With HSE06 hybrid DFT, we obtain for Cr on Ti's site in anatase TiO2 (space group I41/amd) (charge +1, spin 1/2, about Cs symmetry) a net spin on all the Cr atoms of 1.18 electrons, a net spin on all the O atoms of -0.21 electrons and a net spin on all the Ti atoms of 0.03 electrons.